DFT (PBEsol) gives Ti substituting for Hf in HfCuSn [P4/nmm] (1 in 8) a substitution energy of 0.25 eV.

WC predicts that an Al dopant on a Zn site (Al_Zn) in rhombohedral Mg5Zn [R32, rhombohedral] (1/8 substitution) (remark: doubtful: it includes the strain energy of another functional's geometry) has a substitution energy of 0.03 eV.

r2SCAN+rVV10 gives a Co dopant on a Pd site (Co_Pd) in cubic PdAl2 [Fm-3m, cubic] (1/8 substitution) (remark: doubtful) a substitution energy of 1.20 eV.

DFT (r2SCAN) predicts that a Sb dopant on a Se site (Sb_Se) (6-fold site) in monoclinic Rb2BaSn2Se4 [C2/m, monoclinic] (1/12 substitution) has a substitution energy of 1.95 eV.